Calculated properties

compound, space group, functional, enthalpy of formation [eV per atom]
HgCu2GeSe2S2, C2, r2SCAN, -0.34
BaSb2O(BO3)2, P63/m, r2SCAN, -2.20
Zr8ZnN4, I4/m, PBEsol, -1.25
AsSe2, C2/m, rev-vdW-DF2, -0.07